Cs(O2)4 [Immm]
functional: r2SCAN+rVV10
m_h* along c: 12 m0
hole mass along the b-axis: 12 m0
hole effective mass along a: 15 m0

RbKAsH [Cm]
functional: r2SCAN+rVV10
hole mass along the b-axis: 1.8 m0
hole effective mass m_h* at 4° from [100]: 4.7 m0
hole effective mass at 4° from the normal to the ab plane: 9.1 m0

C₅H₅NCl₂ [P2₁/m, no. 11]
functional: r2SCAN+rVV10
hole mass along the b-axis: 1.8 m0
hole effective mass m_h* at 5° from [100]: 17 m0

RbSrRuO₃ [C2/m, no. 12]
functional: DFT-r2SCAN
m_h* along c: 0.42 m0
hole mass along the b-axis: 6.1 m0

CrSbO₅ [C2/c, no. 15]
functional: r2SCAN+U
hole effective mass m_h* at 3° from [100]: 2.3 m0
hole mass along the b-axis: 7.7 m0
hole effective mass at 3° from the normal to the ab plane: 11 m0

Ba₂ErCu₃O₆ [P4/mmm, no. 123]
functional: DFT-r2SCAN
hole effective mass m_h* in the (001) plane: 2.1 m0

RbNa₂LaBr₆ [R3, no. 146]
functional: r2SCAN+rVV10
hole effective mass m_h* in the (001) plane: 5.6 m0
m_h* along c: 22 m0

TiSnSe₃ [Pnma, no. 62]
functional: r2SCAN+rVV10
hole effective mass along a: 0.32 m0
hole mass along the b-axis: 0.51 m0
m_h* along c: 1.3 m0

braunite Mn₇SiO₁₂
functional: r2SCAN+U
hole effective mass m_h* in the (001) plane: 36 m0
m_h* along c: 36 m0

Cs₃PmDy₂Te₆ [C2/m, no. 12]
functional: r2SCAN+rVV10
hole effective mass along a: 0.38 m0
hole mass along the b-axis: 0.38 m0
m_h* (⊥ ab plane): 2.6 m0

RbCrV2O7 [P2/c]
functional: r2SCAN+U
m_h* along c: 7.7 m0
hole mass along the b-axis: 9.4 m0

La₂CdO₂Se₂ [P4₂/nmc, no. 137]
functional: DFT-r2SCAN
hole effective mass m_h* in the (001) plane: 0.74 m0
m_h* along c: 4.2 m0

Sr3Cr2O8 [P1]
functional: r2SCAN+U
effective hole mass at 17 degrees from the direction perpendicular to the a–c plane: 3.0 m0
hole effective mass m_h* at 2° from [100]: 5.9 m0
hole effective mass at 4° from the normal to the ab plane: 15 m0

CaPuIrO6 [P-31c]
functional: DFT-r2SCAN
hole effective mass m_h* in the (001) plane: 0.90 m0

Na₂LiCrBr₆ [R3, no. 146]
functional: r2SCAN+U+rVV10
hole effective mass m_h* in the (001) plane: 3.1 m0
m_h* along c: 48 m0

2H-tantalum disulfide
functional: r2SCAN+rVV10
hole effective mass m_h* in the (001) plane: 1.1 m0
m_h* along c: 4.6 m0